Calculated properties

crystal & symmetry & system & method & remark & result \\
\hline
Nb on Ta's site in amorphous Ta50N32O18 & - & mean over sites & r2SCAN & a learned potential made the glass & q$_{Bader}$(Nb) 1.21 e; QTAIM atomic volume of Nb 13.3 Å3; magnetic moment of Nb 0 Bohr magnetons; distance from Nb to its nearest neighbor 2.10 Å \\
MoN & Pnma & substitutional Nb impurity at the Mo site & r2SCAN & - & Nb Bader charge 1.83 e; local magnetic moment on Nb 0 Bohr magnetons; relaxation volume ΔV$_{rel}$ 1.7 Å3; shortest Nb-N interatomic distance 2.16 Å; shortest Nb-Mo interatomic distance 2.65 Å \\
one Nb atom on a free-standing 1H-MoTe$_2$ sheet with an O impurity on one Te site of the upper surface & - & adsorbed state for incidence from below & r2SCAN+rVV10 & - & q$_{Bader}$(Nb) 0.58 e; m$_{Hirshfeld}$(Nb) 3.45 Bohr magnetons; net spin magnetization 5 Bohr magnetons; nearest-neighbour Nb–Te distance 2.73 Å \\